crystal & space group & method & result \\
\hline
RbBaCl3 & R-3 & mBEEF & m_e* 0.53 m0 \\
Nb10Pb7 & P-31m, no. 162 & rev-vdW-DF2 & D(E) averaged from about 0.4 eV below to about 0.4 eV above E_F 0.664 states/eV per atom \\
TaAu3 & P-6m2, no. 187 & DFT-LDA & formation energy from the elements -0.05 eV/atom \\
V6MnCo & Pm-3 & BEEF-vdW & formation energy from the elements -0.15 eV/atom \\